Simulation summary

Calculations on silver impurity atoms dissolved in titanium nitride [#225] (Δμi ≤ 0 and vacancy E_f ≥ 0 as the only bounds on the rich limits, no limits from other compounds) with RPBE on r²SCAN geometries (remark: the same calculation in r2SCAN missed its lab check) yield a Q (V_Ti mechanism, equilibrium, Ti-rich, from the most stable site) of 4.78 eV, an equilibrium activation energy for diffusion by the N vacancy mechanism, relative to its most stable site (Ti-rich limit) of 3.51 eV, an equilibrium activation energy for diffusion by the Ti vacancy mechanism, relative to its most stable site (N-rich limit) of 3.02 eV and a Q (V_N mechanism, equilibrium, N-rich, from the most stable site) of 8.80 eV.
Calculations on dissolved Fe in TiSi2 [Fddd] (rich limits set by the pure elements or spontaneous vacancies, ignoring other compounds) with RPBE on r²SCAN geometries (remark: the same calculation in r2SCAN missed its lab check; this route is in doubt) yield a Q (V_Ti mechanism, equilibrium, Ti-rich, from the most stable site) of 7.97 eV and an equilibrium activation energy for diffusion by the Ti vacancy mechanism, relative to its most stable site (Si-rich limit) of 5.53 eV.
Calculations on ruthenium impurity atoms dissolved in pentatitanium trisilicide [#193] (Δμi ≤ 0 and vacancy E_f ≥ 0 as the only bounds on the rich limits, no limits from other compounds) with r2SCAN (remark: this method missed its lab check) yield a Q (V_Ti mechanism, equilibrium, Ti-rich, from the most stable site) of 6.10 eV and an equilibrium activation energy for diffusion by the Ti vacancy mechanism, relative to its most stable site (Si-rich limit) of 4.50 eV.